{"formula": "CaTiB4C4", "sg": "P4/m", "case": "-3% biaxial strain in the (001) plane", "xc": "DFT (PBEsol)", "density of states within about 0.2 eV of the Fermi level [states/eV per atom]": 0.137, "energy relative to the unstrained cell [meV/atom]": 44.95, "mean in-plane stress, positive in tension [GPa]": -27.55}